Relaxed structures from a DFT study of these cases:
- a Si vacancy with 3 N in place of 3 C beside it near the interface of nitrided SiO2 on the polar faces of 4H-SiC
- a Si vacancy near the interface of nitrided SiO2 on the polar faces of 4H-SiC

They can include metastable forms and reference structures, such as a clean host or a free molecule. Learned potentials proposed many of the starting structures, and made any amorphous part.

A periodic cell (C80H3N16O62Si121, net moment 1 μB), relaxed in r2SCAN:
282
Lattice="11.0972 0 0 -0.4268 11.089 0 -0.4669 -0.38 26.8402" pbc="T T T"
C 7.985 0.703 0.548
C 2.023 2.059 0.723
C 3.282 7.291 0.702
C 0.204 7.949 0.694
C 10.126 2.941 0.804
C 6.337 6.518 0.762
N 5.001 1.379 0.932
C 1.211 5.058 0.873
N 8.372 8.788 0.896
N 5.401 9.569 0.875
N 10.541 10.972 0.907
N 7.091 3.609 0.977
N 4.188 4.285 0.982
N 9.246 5.825 1.013
N 2.445 10.252 0.951
Si 9.727 1.137 1.318
Si 5.023 7.855 1.288
Si 1.989 8.553 1.342
Si 10.044 9.29 1.306
Si 7.1 10.01 1.262
Si 1.573 0.326 1.372
Si 6.678 1.903 1.356
Si 3.753 2.588 1.373
Si 0.76 3.332 1.436
Si 8.773 4.137 1.438
Si 5.838 4.778 1.441
Si 2.94 5.516 1.434
Si 8.046 7.078 1.411
Si 4.134 10.76 1.372
Si -0.162 6.251 1.474
C 9.682 1.135 3.224
C 6.707 1.857 3.248
C 4.989 7.775 3.204
C 1.987 8.501 3.241
C 10.123 9.242 3.222
C 7.124 10.031 3.192
C 1.574 0.38 3.262
C 3.708 2.591 3.27
C 0.741 3.333 3.304
C 8.827 4.089 3.305
C 5.852 4.83 3.307
C 2.878 5.566 3.301
C -0.123 6.29 3.325
C 7.977 7.059 3.285
C 4.136 10.736 3.26
Si 6.271 0.141 3.886
Si 3.279 0.869 3.908
Si 0.299 1.603 3.902
Si 8.403 2.354 3.896
Si 5.423 3.091 3.903
Si 2.45 3.831 3.92
Si 10.543 4.563 3.929
Si 7.553 5.33 3.926
Si 4.579 6.065 3.91
Si 1.587 6.79 3.916
Si 9.686 7.541 3.913
Si 6.695 8.299 3.865
Si 3.706 9.008 3.872
Si 0.719 9.745 3.891
Si 8.833 10.489 3.854
C 6.268 0.138 5.788
C 3.279 0.872 5.809
C 0.3 1.605 5.801
C 8.408 2.351 5.79
C 5.428 3.094 5.79
C 2.444 3.837 5.801
C 10.544 4.572 5.807
C 7.553 5.326 5.806
C 4.576 6.065 5.798
C 1.584 6.795 5.807
C 9.685 7.541 5.799
C 6.69 8.283 5.774
C 3.707 9.005 5.78
C 0.724 9.745 5.797
C 8.83 10.482 5.76
Si 9.684 1.109 6.403
Si 6.7 1.86 6.418
Si 3.724 2.603 6.413
Si 0.732 3.34 6.413
Si 8.829 4.085 6.409
Si 5.848 4.825 6.423
Si 2.872 5.565 6.421
Si -0.132 6.308 6.414
Si 7.974 7.052 6.42
Si 4.99 7.785 6.422
Si 2.006 8.518 6.433
Si 10.111 9.263 6.42
Si 7.122 9.999 6.41
Si 4.134 10.727 6.423
Si 1.577 0.373 6.453
C 9.682 1.104 8.28
C 6.695 1.862 8.308
C 3.73 2.606 8.285
C 0.731 3.344 8.289
C 8.824 4.089 8.283
C 5.844 4.823 8.311
C 2.874 5.563 8.3
C -0.137 6.316 8.291
C 7.976 7.046 8.311
C 4.988 7.779 8.315
C 2.005 8.519 8.33
C 10.113 9.268 8.311
C 7.121 9.994 8.304
C 4.13 10.724 8.321
C 1.58 0.373 8.386
Si 7.973 0.629 8.937
Si 4.981 1.364 8.932
Si 2.038 2.12 8.914
Si 10.094 2.836 8.859
Si 7.125 3.592 8.933
Si 1.158 5.104 8.898
Si 9.264 5.808 8.93
Si 6.268 6.547 8.945
Si 0.29 8.035 8.943
Si 8.406 8.772 8.945
Si -0.15 -0.108 8.981
Si 4.142 4.328 8.954
Si 3.285 7.279 8.964
Si 5.417 9.495 8.955
Si 2.442 10.222 9.01
N 2.099 2.334 10.631
C 10.12 2.804 10.706
N 10.317 10.93 10.74
C 7.956 0.64 10.832
C 4.922 1.351 10.826
C 7.135 3.589 10.826
C 1.151 5.13 10.762
C 9.276 5.801 10.83
C 6.273 6.543 10.84
C 0.29 8.081 10.845
C 8.409 8.766 10.839
N 2.584 10.07 10.778
C 4.155 4.327 10.865
C 3.277 7.262 10.871
C 5.416 9.486 10.857
Si 0.763 3.334 11.137
Si 9.71 1.109 11.402
Si 6.661 1.865 11.434
Si 3.648 2.604 11.44
Si 8.878 4.048 11.425
Si 7.984 7.042 11.437
Si 10.108 9.326 11.447
Si 4.097 10.701 11.446
Si 5.865 4.822 11.477
Si 2.846 5.541 11.491
Si -0.119 6.312 11.478
Si 4.985 7.751 11.496
Si 2.007 8.532 11.463
Si 7.115 9.996 11.456
C 0.764 3.289 12.863
C 9.732 1.154 13.295
C 6.67 1.881 13.302
C 8.905 4.043 13.339
C 7.995 7.054 13.302
C 7.105 10.008 13.346
C 4.099 10.714 13.347
C 3.659 2.599 13.365
C 5.901 4.831 13.389
C 2.823 5.506 13.428
C -0.129 6.26 13.425
C 4.964 7.725 13.42
C 1.963 8.516 13.355
C 10.118 9.329 13.364
Si 6.246 0.158 13.941
Si 0.336 1.838 13.933
Si 8.408 2.347 13.894
Si 2.208 3.741 13.898
Si -0.37 4.384 13.866
Si 7.662 5.323 13.918
Si 9.674 7.587 13.944
Si 3.675 8.985 13.937
Si 8.807 10.551 13.936
C 1.554 0.439 13.969
Si 5.415 3.127 13.98
Si 6.696 8.261 13.976
Si 3.336 0.898 14.082
Si 4.551 5.965 14.055
Si 1.563 6.736 14.072
Si 0.703 9.731 14.12
C 0.704 3.353 15.184
O 8.421 2.177 15.536
O 7.951 5.434 15.535
H 6.712 8.252 15.457
O 3.477 8.93 15.561
O 8.592 10.73 15.577
N 6.336 0.408 15.688
O 3.714 0.987 15.687
N 5.408 3.119 15.745
O 4.554 5.686 15.698
N 9.505 7.765 15.662
N 1.63 6.771 15.86
N 0.73 9.371 15.856
Si 7.96 0.747 16.183
Si 5.13 1.486 16.319
H 0.665 3.341 16.273
Si 2.137 8.402 16.311
Si 8.987 6.305 16.422
Si 5.023 4.503 16.73
O 10.354 5.425 16.698
Si -0.633 8.743 16.724
Si 0.609 6.229 17.181
O 6.13 5.176 17.717
O 8.235 6.764 17.748
O 0.016 7.647 17.744
O 7.95 0.874 17.763
O 3.925 3.929 17.823
O 2.609 8.362 17.834
O 9.747 9.662 17.849
O 4.997 1.554 17.938
Si 6.885 6.353 18.522
O 1.161 5.631 18.61
O 5.972 7.683 18.68
O 0.3 0.63 18.807
Si 4.024 2.593 18.754
O 2.553 1.951 18.93
Si 10.016 10.465 19.222
Si 7.634 0.396 19.268
O 6.046 10.345 19.312
Si 2.485 8.826 19.362
O 2.083 10.39 19.35
Si 1.745 0.717 19.544
Si 5.554 8.842 19.735
O 9.018 -0.217 19.797
O 7.44 5.818 19.936
Si 0.687 6.359 20.027
O 3.965 8.772 19.997
O 7.406 1.743 20.129
O 10.145 6.212 20.121
O 1.445 7.816 20.101
O 4.608 2.829 20.233
O -0.372 9.805 20.562
Si 8.806 5.52 20.754
O 8.926 3.892 20.86
O 1.443 0.853 21.145
O 6.251 8.452 21.133
Si 7.914 2.711 21.338
O 1.191 5.637 21.395
Si 5.124 2.624 21.748
Si 0.22 10.68 21.821
O 6.546 3.39 21.903
O 5.436 1.078 22.15
O 8.57 6.132 22.222
O 7.613 10.421 22.162
O 8.643 1.838 22.496
Si 6.616 9.206 22.499
O 10.539 0.071 22.761
O 3.988 3.122 22.769
O 1.265 9.911 22.795
Si 8.98 0.334 22.999
Si 1.291 5.776 22.999
O 5.314 9.81 23.234
O 2.345 6.918 23.445
Si 5.283 0.237 23.526
Si 7.727 6.606 23.494
O 7.334 8.159 23.454
O 1.829 4.37 23.559
O 6.392 5.704 23.67
O -0.1 6.126 23.735
O 3.723 0.225 23.869
Si 3.184 3.663 24.051
Si 2.037 10.36 24.157
O 8.635 0.016 24.568
O 4.585 7.32 24.698
O 6.146 0.861 24.77
O 4.196 4.684 24.794
Si 5.294 5.865 24.835
O 8.633 6.531 24.811
Si 2.987 7.523 24.792
O 2.568 9.059 24.929
O 1.507 0.133 25.125
O 2.65 2.533 25.08
Si 10.124 6.051 25.098
O -0.054 2.159 25.214
O 8.269 2.368 25.351
Si 7.605 0.863 25.511
O 9.981 4.469 25.466
Si 1.422 1.652 25.687
Si 9.733 2.911 25.826
O 2.521 6.706 26.124
O -0.293 7.147 26.123
O 6.131 5.87 26.212
H 0.787 4.682 26.623

A periodic cell (C80H3N16O62Si121, charge +1), relaxed in r2SCAN:
282
Lattice="11.0972 0 0 -0.4268 11.089 0 -0.4669 -0.38 26.8402" pbc="T T T"
C 7.983 0.707 0.557
C 2.021 2.064 0.735
C 3.278 7.294 0.71
C 0.201 7.954 0.704
C 10.124 2.946 0.816
C 6.335 6.522 0.77
N 4.998 1.385 0.944
C 1.208 5.062 0.887
N 8.369 8.793 0.908
N 5.398 9.575 0.887
N 10.538 10.977 0.921
N 7.089 3.615 0.991
N 4.186 4.289 0.996
N 9.244 5.83 1.026
N 2.441 10.257 0.964
Si 9.724 1.143 1.325
Si 5.019 7.859 1.291
Si 1.985 8.558 1.348
Si 10.041 9.295 1.314
Si 7.098 10.016 1.267
Si 1.57 0.332 1.381
Si 6.676 1.909 1.363
Si 3.749 2.594 1.381
Si 0.757 3.336 1.446
Si 8.771 4.141 1.446
Si 2.937 5.521 1.443
Si 8.043 7.082 1.418
Si 4.13 10.766 1.378
Si 5.835 4.783 1.451
Si -0.165 6.255 1.482
C 9.678 1.142 3.237
C 4.985 7.779 3.213
C 10.12 9.248 3.236
C 7.121 10.037 3.202
C 1.569 0.387 3.276
C 6.702 1.864 3.261
C 3.702 2.597 3.284
C 0.738 3.338 3.319
C 8.825 4.094 3.318
C 5.848 4.835 3.322
C 2.873 5.571 3.315
C -0.126 6.294 3.338
C 7.974 7.063 3.296
C 1.982 8.507 3.252
C 4.131 10.743 3.271
Si 6.267 0.147 3.889
Si 3.274 0.876 3.917
Si 0.295 1.61 3.913
Si 8.399 2.36 3.904
Si 5.415 3.096 3.913
Si 2.445 3.837 3.932
Si 10.54 4.568 3.94
Si 7.551 5.334 3.935
Si 4.574 6.07 3.918
Si 1.583 6.795 3.924
Si 9.684 7.545 3.92
Si 6.691 8.304 3.866
Si 3.703 9.014 3.875
Si 0.715 9.753 3.899
Si 8.829 10.496 3.861
C 6.263 0.144 5.796
C 3.273 0.881 5.825
C 0.295 1.614 5.821
C 8.401 2.358 5.804
C 5.414 3.1 5.808
C 2.436 3.844 5.822
C 10.542 4.576 5.827
C 7.552 5.328 5.821
C 4.569 6.07 5.812
C 1.581 6.803 5.82
C 9.684 7.545 5.812
C 6.687 8.288 5.777
C 3.704 9.012 5.786
C 0.721 9.758 5.811
C 8.826 10.492 5.773
Si 9.679 1.122 6.414
Si 6.69 1.867 6.418
Si 3.709 2.608 6.434
Si 0.729 3.345 6.431
Si 8.828 4.088 6.422
Si 5.842 4.831 6.426
Si 2.864 5.572 6.433
Si -0.131 6.312 6.426
Si 7.971 7.057 6.42
Si 4.987 7.793 6.42
Si 2.003 8.529 6.432
Si 10.107 9.27 6.418
Si 7.117 10.003 6.406
Si 4.129 10.735 6.426
Si 1.574 0.386 6.468
C 9.676 1.123 8.307
C 6.681 1.873 8.31
C 3.706 2.611 8.326
C 0.729 3.352 8.323
C 8.828 4.091 8.309
C 5.841 4.829 8.318
C 2.863 5.57 8.326
C -0.133 6.319 8.316
C 7.973 7.053 8.316
C 4.986 7.786 8.314
C 2.002 8.533 8.331
C 10.108 9.274 8.311
C 7.115 9.997 8.302
C 4.125 10.733 8.328
C 1.575 0.391 8.419
Si 7.953 0.633 8.917
Si 4.972 1.371 8.937
Si 10.11 2.852 8.896
Si 7.121 3.597 8.932
Si 1.151 5.096 8.931
Si 9.258 5.819 8.932
Si 6.264 6.556 8.942
Si 0.29 8.05 8.935
Si 8.402 8.778 8.941
Si -0.156 -0.106 8.975
Si 2.013 2.136 8.98
Si 4.142 4.336 8.957
Si 3.283 7.296 8.955
Si 5.411 9.502 8.951
Si 2.439 10.232 9.017
N 2.063 2.37 10.738
N 10.295 10.934 10.732
C 7.915 0.639 10.805
C 4.915 1.357 10.837
C 10.148 2.819 10.782
C 7.135 3.593 10.831
C 1.145 5.128 10.835
C 9.272 5.813 10.835
C 6.271 6.551 10.841
C 0.294 8.105 10.836
C 8.405 8.772 10.84
N 2.584 10.08 10.785
C 4.16 4.338 10.868
C 3.278 7.286 10.856
C 5.41 9.492 10.855
Si 9.643 1.086 11.332
Si 0.762 3.377 11.314
Si 6.651 1.871 11.432
Si 3.667 2.617 11.446
Si 8.865 4.066 11.419
Si 7.977 7.053 11.436
Si 10.103 9.33 11.446
Si 7.102 9.991 11.448
Si 5.87 4.834 11.473
Si 2.872 5.579 11.46
Si -0.128 6.361 11.455
Si 4.984 7.761 11.489
Si 2.009 8.548 11.465
Si 4.093 10.704 11.456
C 9.675 1.078 13.212
C 0.732 3.198 13.179
C 6.696 1.878 13.301
C 8.888 4.053 13.348
C 7.99 7.058 13.304
C 7.093 9.994 13.339
C 3.706 2.595 13.374
C 5.907 4.834 13.387
C 2.861 5.559 13.366
C -0.129 6.323 13.38
C 4.968 7.732 13.417
C 1.973 8.497 13.357
C 10.122 9.324 13.365
C 4.111 10.716 13.355
Si 0.349 1.419 13.467
Si 2.43 3.842 13.84
Si 10.605 4.572 13.832
Si 6.251 0.153 13.947
C 1.609 0.349 13.871
Si 8.431 2.332 13.889
Si 7.64 5.342 13.929
Si 9.657 7.613 13.948
Si 3.678 8.986 13.944
Si 8.783 10.498 13.928
Si 5.462 3.127 13.998
Si 4.579 5.987 14.05
Si 6.688 8.262 13.979
Si 3.32 0.875 14.085
Si 1.576 6.747 14.07
Si 0.725 9.71 14.138
C 0.844 3.726 14.787
O 8.485 2.154 15.519
H 0.623 2.934 15.504
O 7.949 5.431 15.537
H 6.708 8.255 15.46
O 3.483 8.915 15.565
O 8.597 10.716 15.559
N 6.356 0.415 15.687
O 3.727 1 15.681
O 4.539 5.666 15.68
N 9.502 7.755 15.662
N 5.438 3.12 15.75
N 1.643 6.738 15.847
N 0.741 9.328 15.863
Si 7.981 0.736 16.187
Si 5.143 1.485 16.325
Si 2.147 8.373 16.318
Si 8.995 6.294 16.43
O 10.367 5.392 16.646
Si 5.028 4.502 16.737
Si -0.62 8.722 16.733
Si 0.618 6.194 17.176
O 6.127 5.193 17.709
O 0.006 7.601 17.735
O 7.971 0.875 17.761
O 3.927 3.914 17.812
O 8.253 6.74 17.759
O 2.618 8.3 17.835
O 5.012 1.553 17.939
O 9.764 9.643 17.852
Si 6.891 6.356 18.535
O 1.154 5.597 18.607
O 5.987 7.693 18.673
O 0.292 0.623 18.811
Si 4.024 2.581 18.756
O 2.559 1.923 18.902
Si 10.019 10.451 19.231
Si 7.637 0.39 19.268
O 2.068 10.36 19.3
O 6.038 10.35 19.291
Si 2.485 8.801 19.356
Si 1.749 0.693 19.529
Si 5.556 8.848 19.731
O 9.01 -0.249 19.789
O 7.436 5.815 19.945
Si 0.685 6.335 20.031
O 3.966 8.768 19.989
O 7.413 1.735 20.126
O 10.143 6.195 20.117
O 1.442 7.793 20.09
O 4.595 2.822 20.235
O -0.368 9.797 20.57
Si 8.805 5.51 20.762
O 8.922 3.883 20.855
O 1.475 0.827 21.134
O 6.258 8.465 21.125
Si 7.91 2.707 21.34
O 1.189 5.625 21.403
Si 5.116 2.623 21.754
Si 0.23 10.676 21.826
O 6.539 3.39 21.892
O 5.431 1.078 22.154
O 8.572 6.119 22.23
O 7.626 10.42 22.168
O 8.633 1.84 22.504
Si 6.623 9.208 22.499
O 10.547 0.095 22.75
O 3.984 3.125 22.773
O 1.262 9.907 22.81
Si 8.987 0.339 23.005
Si 1.291 5.773 23.009
O 5.319 9.81 23.233
O 7.335 8.153 23.447
Si 5.283 0.234 23.531
Si 7.727 6.601 23.5
O 2.348 6.914 23.451
O 1.826 4.367 23.572
O 6.393 5.699 23.68
O -0.099 6.129 23.744
O 3.725 0.218 23.879
Si 3.183 3.662 24.061
Si 2.037 10.357 24.17
O 8.645 0.023 24.575
O 4.585 7.318 24.713
O 6.15 0.858 24.773
O 4.196 4.681 24.805
Si 5.294 5.863 24.844
O 8.633 6.534 24.818
Si 2.986 7.52 24.8
O 2.564 9.054 24.944
O 1.508 0.133 25.139
O 2.652 2.531 25.09
Si 10.124 6.055 25.105
O -0.055 2.162 25.226
O 8.268 2.373 25.362
Si 7.608 0.866 25.513
O 9.983 4.474 25.48
Si 1.422 1.653 25.695
Si 9.733 2.916 25.834
O 2.516 6.703 26.134
O -0.296 7.15 26.135
O 6.131 5.866 26.223
H 0.784 4.685 26.636

A periodic cell (C80H3N16O62Si121, charge +2, net moment 1 μB), relaxed in r2SCAN:
282
Lattice="11.0972 0 0 -0.4268 11.089 0 -0.4669 -0.38 26.8402" pbc="T T T"
C 7.986 0.702 0.54
C 2.022 2.057 0.716
C 6.33 6.512 0.747
C 3.274 7.274 0.672
C 0.213 7.935 0.671
C 10.126 2.939 0.795
N 5.002 1.376 0.927
C 1.21 5.05 0.866
N 8.378 8.786 0.894
N 5.403 9.571 0.87
N 2.449 10.254 0.948
N 10.542 10.97 0.903
N 7.09 3.607 0.973
N 4.187 4.278 0.979
N 9.243 5.824 1.012
Si 7.104 10.016 1.244
Si 9.724 1.139 1.3
Si 6.68 1.899 1.341
Si 5.026 7.867 1.277
Si 1.993 8.57 1.334
Si 10.047 9.296 1.293
Si 1.573 0.33 1.357
Si 3.751 2.581 1.359
Si 0.759 3.323 1.423
Si 8.772 4.13 1.424
Si 5.835 4.769 1.432
Si 2.938 5.5 1.424
Si 8.05 7.079 1.403
Si 4.138 10.765 1.36
Si -0.162 6.238 1.462
C 9.684 1.131 3.215
C 6.708 1.854 3.24
C 4.986 7.77 3.192
C 1.991 8.495 3.228
C 10.128 9.235 3.213
C 7.126 10.027 3.183
C 1.576 0.377 3.254
C 3.709 2.587 3.263
C 0.742 3.329 3.297
C 8.827 4.085 3.297
C 5.851 4.826 3.301
C 2.877 5.561 3.295
C -0.123 6.285 3.316
C 7.973 7.055 3.28
C 4.138 10.734 3.254
Si 8.831 10.49 3.842
Si 6.272 0.142 3.877
Si 3.279 0.869 3.9
Si 0.298 1.602 3.892
Si 8.403 2.352 3.886
Si 5.422 3.086 3.894
Si 2.449 3.826 3.911
Si 10.542 4.557 3.919
Si 7.552 5.325 3.918
Si 4.577 6.06 3.902
Si 1.586 6.784 3.907
Si 9.687 7.537 3.904
Si 6.696 8.301 3.857
Si 3.708 9.012 3.867
Si 0.718 9.749 3.883
C 6.27 0.135 5.782
C 3.28 0.868 5.803
C 0.302 1.599 5.793
C 8.41 2.346 5.782
C 5.429 3.09 5.784
C 2.445 3.833 5.796
C 10.545 4.567 5.8
C 7.554 5.321 5.801
C 4.576 6.061 5.792
C 1.584 6.791 5.8
C 9.684 7.536 5.793
C 6.689 8.28 5.768
C 3.707 9.001 5.774
C 0.726 9.74 5.79
C 8.832 10.477 5.751
Si 1.581 0.368 6.448
Si 9.688 1.103 6.397
Si 6.705 1.855 6.414
Si 3.729 2.597 6.408
Si 0.737 3.333 6.407
Si 8.832 4.078 6.405
Si 5.85 4.819 6.418
Si 2.875 5.558 6.416
Si -0.128 6.298 6.41
Si 7.976 7.043 6.415
Si 4.992 7.778 6.419
Si 2.008 8.51 6.43
Si 10.113 9.255 6.415
Si 7.125 9.992 6.405
Si 4.138 10.723 6.42
C 9.681 1.103 8.274
C 6.694 1.862 8.303
C 3.729 2.605 8.281
C 0.728 3.342 8.284
C 8.822 4.088 8.279
C 5.841 4.822 8.306
C 2.871 5.562 8.296
C -0.14 6.315 8.288
C 7.973 7.046 8.306
C 4.985 7.778 8.311
C 2.002 8.517 8.327
C 10.112 9.267 8.306
C 7.12 9.995 8.299
C 4.13 10.724 8.317
C 1.578 0.372 8.383
Si 7.976 0.627 8.939
Si 4.986 1.363 8.934
Si 2.042 2.119 8.913
Si 10.095 2.832 8.86
Si 7.127 3.59 8.936
Si 1.16 5.097 8.9
Si 9.264 5.803 8.934
Si 6.27 6.542 8.948
Si 0.288 8.029 8.947
Si 8.406 8.767 8.948
Si -0.152 -0.113 8.983
Si 4.145 4.325 8.956
Si 3.287 7.273 8.969
Si 5.42 9.49 8.959
Si 2.446 10.216 9.012
N 2.095 2.338 10.629
C 10.113 2.808 10.706
N 10.313 10.933 10.738
C 7.954 0.644 10.83
C 4.92 1.356 10.823
C 7.131 3.593 10.825
C 1.146 5.131 10.763
C 9.27 5.804 10.83
C 6.268 6.546 10.838
C 0.284 8.08 10.844
C 8.404 8.769 10.837
N 2.585 10.067 10.777
C 4.15 4.331 10.862
C 3.273 7.263 10.87
C 5.414 9.488 10.855
Si 0.753 3.332 11.142
Si 9.707 1.115 11.411
Si 6.656 1.871 11.445
Si 8.872 4.053 11.436
Si 7.979 7.048 11.447
Si 3.64 2.607 11.451
Si 5.857 4.825 11.489
Si 2.835 5.543 11.504
Si -0.128 6.314 11.492
Si 4.977 7.755 11.509
Si 1.997 8.536 11.476
Si 10.103 9.333 11.458
Si 7.11 10.004 11.467
Si 4.091 10.709 11.46
C 0.757 3.295 12.867
C 9.728 1.158 13.297
C 6.666 1.886 13.304
C 8.9 4.047 13.342
C 7.99 7.059 13.305
C 7.102 10.012 13.348
C 4.097 10.719 13.349
C 3.655 2.603 13.365
C 5.897 4.835 13.391
C 2.818 5.507 13.43
C -0.134 6.263 13.427
C 4.96 7.729 13.423
C 1.96 8.517 13.356
C 10.114 9.333 13.364
Si 0.329 1.84 13.941
Si 8.403 2.352 13.906
Si 2.201 3.744 13.908
Si -0.377 4.389 13.877
Si 7.658 5.328 13.929
Si 3.669 8.99 13.947
Si 8.802 10.557 13.946
Si 6.242 0.165 13.956
C 1.55 0.442 13.969
Si 5.41 3.133 13.995
Si 9.668 7.594 13.957
Si 6.691 8.266 13.988
Si 3.331 0.902 14.095
Si 4.545 5.969 14.069
Si 1.557 6.742 14.087
Si 0.698 9.734 14.133
C 0.7 3.352 15.187
O 8.42 2.18 15.541
O 7.949 5.44 15.537
H 6.704 8.26 15.467
O 3.47 8.94 15.564
O 8.588 10.736 15.58
N 6.335 0.415 15.693
O 3.713 0.994 15.69
N 5.405 3.125 15.749
O 4.547 5.687 15.701
N 9.496 7.772 15.666
N 1.63 6.778 15.861
N 0.725 9.371 15.857
Si 7.959 0.751 16.2
Si 5.128 1.493 16.334
H 0.662 3.339 16.275
Si 2.136 8.408 16.328
Si 8.986 6.308 16.432
Si 5.021 4.509 16.746
O 10.358 5.43 16.681
Si 10.456 8.749 16.735
Si 0.608 6.229 17.188
O 6.133 5.184 17.717
O 0.015 7.649 17.742
O 7.944 0.878 17.774
O 3.921 3.932 17.827
O 8.238 6.764 17.756
O 2.611 8.362 17.842
O 4.996 1.561 17.947
O 9.74 9.67 17.85
Si 6.887 6.357 18.537
O 1.162 5.629 18.608
O 5.976 7.688 18.683
O 0.306 0.628 18.808
Si 4.021 2.6 18.768
O 2.556 1.953 18.939
Si 10.018 10.47 19.229
Si 7.634 0.399 19.285
O 6.047 10.347 19.322
Si 2.489 8.826 19.375
O 2.087 10.39 19.353
Si 1.749 0.716 19.551
Si 5.557 8.843 19.743
O 9.022 -0.21 19.805
O 7.444 5.82 19.946
Si 0.693 6.355 20.03
O 3.969 8.769 20.007
O 7.407 1.748 20.141
O 10.153 6.21 20.124
O 1.447 7.811 20.105
O 4.615 2.845 20.239
O -0.37 9.799 20.562
Si 8.813 5.522 20.76
O 8.932 3.896 20.872
O 6.257 8.447 21.139
O 1.446 0.846 21.153
Si 7.922 2.715 21.347
O 1.204 5.623 21.391
Si 5.132 2.629 21.752
Si 0.223 10.67 21.821
O 6.554 3.389 21.921
O 5.427 1.077 22.148
O 8.583 6.141 22.229
O 7.606 10.428 22.166
O 8.656 1.841 22.504
Si 6.614 9.209 22.5
O 10.544 0.057 22.767
O 3.998 3.128 22.777
O 1.268 9.899 22.798
Si 8.988 0.333 22.994
Si 1.307 5.769 22.989
O 5.308 9.806 23.237
O 2.365 6.91 23.437
Si 5.278 0.235 23.52
Si 7.735 6.62 23.492
O 7.333 8.169 23.466
O 1.834 4.371 23.576
O 6.403 5.71 23.675
O -0.081 6.135 23.732
O 3.722 0.219 23.883
Si 3.193 3.662 24.054
Si 2.033 10.356 24.154
O 8.645 0.022 24.571
O 4.589 7.319 24.736
O 6.142 0.861 24.768
O 4.2 4.686 24.81
Si 5.301 5.861 24.83
O 8.644 6.546 24.816
Si 2.992 7.529 24.776
O 2.554 9.052 24.944
O 1.504 0.126 25.131
O 2.659 2.534 25.089
Si 10.131 6.049 25.075
O -0.052 2.163 25.209
O 8.262 2.379 25.352
Si 7.604 0.869 25.489
O 9.988 4.476 25.471
Si 1.425 1.65 25.671
Si 9.733 2.913 25.808
O 2.517 6.699 26.124
O -0.276 7.156 26.118
O 6.141 5.868 26.216
H 0.787 4.669 26.615
